First-principles data

MVS predicts that a (10-10) film of Y3PTe2 (about 11 Å thick (on the ordered crystal's own axes)) has an E_vac − EF of 3.4 eV. r²SCAN+SOC predicts that a (1 0 0) slab of orthorhombic Ta3Pd [Cmmm] (d_slab = 10.3 Å) has an E_vac − EF of 4.0 eV. DFT-LDA gives a (10-10) slab of hexagonal Hf3RhCo2Al3 [P-62m] (d_slab = 17.8 Å) an E_vac − EF of 4.2 eV. GGA-PBEsol predicts that a (10-10) slab of rhombohedral Y4PdAg2Ga [R-3m] (d_slab = 5.8 Å) has an E_vac − EF of 3.3 eV.